Calculated properties

1. Al1 As3 In2 (P6₃mc, hexagonal), Zn_{In} defect (site 1 of 2), substituted fraction x = 1/16: DFT-HSE06 (remark: doubtful: it includes the strain energy of another functional's geometry) substitution energy 0.7 eV
2. La3Y2Bi4Sb (Imm2): MACE-MPA-0 (machine-learned potential) bulk modulus 48 GPa
3. Hf10 Sb4 Sn1 V1 (C2, monoclinic), Bi_{Sb} defect, substituted fraction x = 1/8: r2SCAN+rVV10 density of states within about 0.4 eV of the Fermi level 0.724 states/eV per atom
4. Ge6 Ir4 Y1 (I-42m, tetragonal): DFT-r2SCAN density of states within about 0.4 eV of the Fermi level 0.274 states/eV per atom
5. Ge1 Pt4 Si3 Ti4 (R3m, rhombohedral), neutral V_{Ti} defect (site 4 of 4), supercell size: 36 atoms: DFT-HSE06 computed widest gap near the Fermi level 0.844 eV, computed gap between filled and empty levels 0.000 eV
6. Cu2 Ni1 Pt1 (I-4m2, tetragonal), Co_{Cu} defect (site 1 of 2), with 6.25% cobalt: DFT-PBEsol (remark: doubtful) net spin moment of the cell 4.77 μB
7. S6 Ta1 W2 (Cm, monoclinic), two-dimensional structure, 1 monolayer: HSE06+D3(BJ) work function 5.9 eV
8. Co2 La2 Mg3(100) slab (C2/m, monoclinic), 5.0 Å thin film: BEEF-vdW net magnetic moment 0.0 μB/atom
9. Bi2 Co1 La4(100) slab (I4/mmm, tetragonal), 12.4 Å thin film: DFT-r2SCAN surface energy 0.7 J/m2
10. Cd7 S5 Se2 (I-4m2, tetragonal): DD-RSH-CAM computed widest gap near the Fermi level 2.280 eV, computed gap between filled and empty levels 2.280 eV
11. Al3 As2 In2 P3(100) slab (Imm2, orthorhombic), 8.1 Å thin film: DFT-HSE06 surface energy 0.8 J/m2
12. Co1 Fe2 Pt3(010) slab (Cmmm, orthorhombic), 5.7 Å thin film: DFT-PBEsol net magnetic moment 1.6 μB/atom
13. Cd2 S2 Te1 Zn1(010) slab (Imm2, orthorhombic), 4.2 Å thin film: DFT-HSE06 electron affinity 3.2 eV
14. Ca3 Ni2 Sb4 Zn2 (P-3m1, trigonal), neutral V_{Ni} defect, supercell size: 33 atoms: DFT-PBEsol density of states within about 0.4 eV of the Fermi level 0.547 states/eV per atom, spin polarisation near the Fermi level -3.87 %, net spin moment of the cell 0.573 μB, largest spin moment on one atom 0.082 μB
15. Ni5 Si1, (010)-oriented film, thickness ≈ 11 Å, Co substituted for the outermost Ni: DFT-PBEsol work function 4.5 eV
16. La2 Sc1 (R32, rhombohedral), Sr_{La} defect (next to 6 La and 6 Sc), substituted fraction x = 1/16: DFT-HSE06 density of states within about 0.4 eV of the Fermi level 1.272 states/eV per atom